Calculated properties

B3LYP-D4/C-PCM run on the second transition state in the aqueous cleavage of the Si-O bond of Si(OH)3-OSiH3 (a cluster model of SiO2) by acid hydrolysis with H3O⁺, 1 further explicit water, etchant at 1 mol/L, associative path; at this point: Si-O breaks and H transfer finished: Si–O distance to the leaving group = 2.279 Å, abs(ν_imag) = 163 1/cm
r2SCAN meta-GGA run on non-crystalline In–Ga–Zn oxide with [In]:[Ga]:[Zn] = 3:1:2, O atom (neighbours Zn at 1.98 Å (which has 5 O), In at 2.06 Å (5 O), In at 2.18 Å (5 O); 3.78 Å from the defect) at an O vacancy holding one H (charge -1; as H on metal; the missing O was bonded to 3 In; nearest metals In at 1.5 Å, In at 2.2 Å, Ga at 2.5 Å, In at 2.7 Å and In at 3.5 Å) (remark: not checked against measurements; a learned potential made the glass; it may ionize in a larger cell; metals trap two of the electrons, and in HSE06 such forms are almost never as stable as charge +1; includes a lasting rearrangement of the glass; without the cell's charged background, about 0.2 eV higher per unit of positive charge; with the core hole its sign may differ) finished: initial-state contribution to the O 1s binding energy shift from the average over O atoms in the defect-free film = -0.70 eV, initial-state contribution to the O 1s binding energy shift, referenced to the same atom with no defect present = -0.62 eV
harmonic transition-state theory on RPBE//rev-vdW-DF2 run on conversion of the ring substituent C(C)(CH₂) to C(C)(CH) in adsorbed cyclo[C(C(C)(CH₂))CHCHC(CH₂)CHCH], with release of H* onto Ru(0001) finished: lg(k_fwd/s⁻¹) at 200 °C = 5.6, lg(k_fwd/s⁻¹) at 300 °C = 7.0, lg(k_fwd/s⁻¹) at 400 °C = 7.9, common logarithm of the rate constant of the back reaction in s⁻¹ per site, at 300 °C and unit coverages = 8.3
HSE06 hybrid DFT run on ferroelectric LiTaO₃ (R3c, No. 161), Moᵢ (remark: the guest may have taken a host atom's site) finished: d_min(Mo–O), q = +6 = 1.80 Å, d_min(Mo–O), q = +5 = 1.81 Å, d_min(Mo–O), q = +4 = 1.94 Å, d_min(Mo–O), q = +3 = 2.09 Å, d_min(Mo–O), q = +2 = 2.12 Å
HISS run on C on O's site near the interface of amorphous SiO₂ on amorphous InGaZnO₄ (model 2), a-InGaZnO₄ side of interface 1, d = 4.0 Å (remark: one site in one model; a metastable level in HSE06; includes a wider rearrangement of the stack; an unsure charge correction; the same calculation in HSE06 missed its lab check) finished: E(+3/+2) − E_V, with E_V of amorphous InGaZnO₄ = 2.15 eV
PBEsol + Boltzmann transport with a constant mean free path run on BaPt₅ (P6/mmm, No. 191), r2SCAN lattice parameters and atomic positions (remark: the same calculation in r2SCAN missed its lab check; the mean Hall coefficient's sign depends on the scattering that is assumed; may not be converged) finished: low-field ordinary Hall constant at 295 K for a field applied along the a direction (positive if hole-like) = -1.08 ×10⁻¹⁰ m³/C, R_H (ordinary, B → 0, B ∥ c, T = 295 K, negative if electron-like) = 0.888 ×10⁻¹⁰ m³/C, direction-averaged initial slope dρ_H/dB of the ordinary Hall resistivity at 295 K (negative if electron-like) = -0.423 ×10⁻¹⁰ m³/C
optB88-vdW//r2SCAN+rVV10 run on Cu (111), bare, reaction AlH3(NMe3) → AlH3* + NMe3* (AlH3(NMe3) = trihydrido(trimethylamine)aluminium), 0.88 nm² supercell (remark: r2SCAN+rVV10 missed its lab check on barriers; the saddle may be that of another motion) finished: activation energy from the adsorbed state = 0.69 eV, transition-state energy relative to the separated reactants = -0.73 eV
HSE06 ΔSCF on r2SCAN+rVV10 geometries run on α-cristobalite SiO₂(101) surface with 4.9 single silanol groups per nm², O atom (in C3H11HfO6Ti; bonded to C and Ti; one of 2 alike) of the adsorbed product of the step Hf-O-H* + Ti(OMe)4 → Hf-O-Ti(OMe)3* + MeOH (earlier: HfCl4 binds at O-H and loses Cl as HCl, then H2O replaces the grafted group's Cl with OH, releasing HCl (three times)), surface coverage 0.61 nm⁻² (remark: its lab check passed, but had no case like this; the product may have lower forms) finished: O 1s BE (vs. E_vac of the adsorbate-free surface, one-point calibration to experiment) = 537.58 eV, XPS chemical shift of O 1s from the substrate component = -0.37 eV